Computed values

MoCl5 adsorbed on a full inhibitor layer of (dimethylamino)trimethylsilane (bound by SiMe3(NMe2) + H* → SiC3H9* + C2H7N; 3.1 per nm²) on HfO2(-111) (monoclinic, hydroxylated, terminal OH 2.3/nm², bridging OH 2.3/nm²) (A = 1.31 nm² per cell) was studied in optB88-vdW//r²SCAN+rVV10 (remark: not checked against measurements), where its molecular adsorption energy (negative if bound) equals -0.56 eV.
The reaction AlH3(NMe3) → AlH3* + NMe3* (AlH3(NMe3) = trihydrido(trimethylamine)aluminium) on clean TiN(100) surface (1.16 nm² supercell, gas pressure 10 Pa) was studied in transition-state theory on rev-vdW-DF2//r²SCAN+rVV10 (remark: this method missed its lab check on sticking probabilities; a lower path may exist; its electronic state is in doubt; the saddle may be that of another motion), where its Arrhenius activation energy of the reaction from the adsorbed state (250 °C) equals 0.52 eV, its log10 of the rate constant of the reaction from the adsorbed state in s⁻¹ (250 °C) equals 8.9, its log10 of the reverse rate constant in s⁻¹ (250 °C) equals 7.2 and its log10 of the forward rate per site in s⁻¹, ignoring the reverse reaction (250 °C) equals 4.4.
Within r²SCAN+rVV10, the reaction Ru(tmm)(CO)3 → Ru(tmm)(CO)2* + CO (Ru(tmm)(CO)3 = tricarbonyl(trimethylenemethane)ruthenium) at a full inhibitor layer of (3-aminopropyl)triethoxysilane (bound by APTES + H* → SiC7H18NO2* + C2H6O; 0.7 per nm²) on SiOCH, modeled as methylated amorphous SiO2 with 2.8 Si-CH3 and 1.4 OH per nm² (A = 1.45 nm² per cell) (remark: not checked against measurements; one patch of a glass that a learned potential made; the slab may have a lower form) is found to have a transition-state energy (relative to the separated reactants) of 1.30 eV, an activation barrier (from the adsorbed state) of 1.95 eV, a shift of the transition-state energy by the inhibitor (inhibited less uninhibited surface, each at its best site) of 0.10 eV, a reaction energy (from the separated reactants to the adsorbed products) of 1.22 eV and a reaction energy (from the separated reactants to the separated products) of 1.44 eV.